Simulation summary

* YNi2Si2(105) surface (space group I4/mmm), without spin polarization: r²SCAN work function 3.89 eV
* V6TcRh(105) surface (space group I4/mmm): r²SCAN work function 3.88 eV
* Y3Ni2Si3 (space group Cmcm), (010) surface, no spin: r²SCAN work function 2.82 eV
* TiRu3(221) surface (space group Pm-3m): r²SCAN work function 4.38 eV
* Y5Rh4 (space group Pnma), (121) surface: r²SCAN work function 2.78 eV
* TiFeGe2 (space group Pbam), (110) surface: r²SCAN work function 4.25 eV
* Ti2Pd5(11-3) surface (space group C2/c): r²SCAN work function 4.48 eV
* Rh5Ge3 (space group Pbam), (120) surface: r²SCAN work function 4.67 eV